Simulation summary

## monoclinic C2H3AgN4 [C2/c]
r2SCAN+rVV10 results
electron effective mass in a direction tilted 15 degrees from the c axis: 1.3 m_0
me* along b: 2.2 m_0
effective electron mass at 15° to the a* axis: 2.4 m_0

## monoclinic ReAgCl6 [C2/m]
r2SCAN+rVV10 results
me* along b: 7.1 m_0
electron effective mass in a direction tilted 17 degrees from the c axis: 11 m_0
effective electron mass at 17° to the a* axis: 20 m_0

## rhombohedral InSr2NaBr6 [R3]
r2SCAN+rVV10 results
me* (∥ ab): 0.93 m_0
effective electron mass in the c direction: 1.2 m_0

## orthorhombic Tb2SrSe4 [Pnma]
r2SCAN+rVV10 results
me* along b: 0.28 m_0
effective electron mass in the c direction: 0.66 m_0
a-axis electron effective mass: 1.1 m_0

## monoclinic BaTaP2O8 [C2/m]
r2SCAN meta-GGA results
me* along b: 3.8 m_0
effective electron mass at 3° to the a* axis: 4.2 m_0
electron effective mass in a direction tilted 3 degrees from the c axis: 8.6 m_0

## trigonal (CH3NH3)2AgInBr6 [P-3]
r2SCAN+rVV10 results
me* (∥ ab): 0.71 m_0
effective electron mass in the c direction: 3.6 m_0

## rhombohedral Na2PbC2O6 [R-3]
r2SCAN meta-GGA results
me* (∥ ab): 0.71 m_0
effective electron mass in the c direction: 0.94 m_0

## monoclinic C23H38N2O [C2]
r2SCAN+rVV10 results
me* along b: 1.1 m_0
electron effective mass in a direction tilted 6 degrees from the a axis: 1.3 m_0
electron effective mass at 6° from the normal to the ab plane: 2.2 m_0

## trigonal UMgCsBr6 [P-31c]
r2SCAN+U results
me* (∥ ab): 4.2 m_0

## rhombohedral UBr2F [R3m]
r2SCAN+rVV10 results
me* (∥ ab): 0.68 m_0
effective electron mass in the c direction: 2.7 m_0

## monoclinic ReRb3Cs2O6 [C2/m]
r2SCAN meta-GGA results
electron effective mass at 19° from the normal to the ab plane: 0.77 m_0
me* along b: 0.93 m_0
electron effective mass in a direction tilted 19 degrees from the a axis: 1.3 m_0

## triclinic SnZnCu2SeS3 [P1]
r2SCAN meta-GGA results
electron effective mass at 28° from the normal to the ac plane: 0.11 m_0
electron effective mass in a direction tilted 26 degrees from the c axis: 0.12 m_0
effective electron mass at 5° to the a* axis: 0.13 m_0

## BaCdZn2F8 [P-1]
r2SCAN meta-GGA results
electron effective mass at 13° from the normal to the ac plane: 0.52 m_0
electron effective mass in a direction tilted 5 degrees from the a axis: 0.55 m_0
electron effective mass at 7° from the normal to the ab plane: 0.68 m_0

## C7H13N5 [P-1]
r2SCAN+rVV10 results
electron effective mass in a direction tilted 7 degrees from the a axis: 4.1 m_0
effective electron mass at 17° to the [111] direction: 14 m_0
effective electron mass at 15° to the [01−1] direction: 26 m_0

## NaAgZrS3 [P21/m]
r2SCAN meta-GGA results
me* along b: 0.62 m_0
effective electron mass in the c direction: 3.4 m_0

## monoclinic Y2CeCaN4 [P2/m]
r2SCAN meta-GGA results
me* along b: 0.38 m_0
effective electron mass at 2° to the [101] direction: 0.40 m_0
electron effective mass along [10−1]: 2.0 m_0

## Tb2S3 [Pnma]
r2SCAN meta-GGA results
me* along b: 0.36 m_0
effective electron mass in the c direction: 0.39 m_0
a-axis electron effective mass: 0.42 m_0

## monoclinic Cr2Mn4MgO12 [C2]
r2SCAN+U+rVV10 results
me* along b: 2.5 m_0
electron effective mass in a direction tilted 4 degrees from the a axis: 3.6 m_0
electron effective mass at 4° from the normal to the ab plane: 6.0 m_0

## tetragonal Sn2BaBrF5 [P4/nmm]
r2SCAN meta-GGA results
me* (∥ ab): 0.65 m_0
effective electron mass in the c direction: 0.43 m_0

## monoclinic Li4ZnP2O8 [P2_1/c]
r2SCAN meta-GGA results
me* along b: 0.62 m_0
electron effective mass in a direction tilted 3 degrees from the c axis: 0.63 m_0
effective electron mass at 3° to the a* axis: 0.68 m_0

## hexagonal MoTe2 [P-6m2]
r2SCAN+rVV10 results
me* (∥ ab): 0.68 m_0
effective electron mass in the c direction: 0.75 m_0

## TeSe2 [C2/m]
r2SCAN+rVV10 results
me* along b: 0.21 m_0
electron effective mass in a direction tilted 8 degrees from the c axis: 0.29 m_0
effective electron mass at 8° to the a* axis: 0.45 m_0

## monoclinic ScAcK2Te4 [P2/m]
r2SCAN+rVV10 results
me* along b: 0.48 m_0
effective mass of electrons normal to the (100) plane: 0.85 m_0
effective electron mass in the c direction: 1.6 m_0

## trigonal GaNH2 [P3m1]
r2SCAN+rVV10 results
me* (∥ ab): 0.29 m_0
effective electron mass in the c direction: 0.37 m_0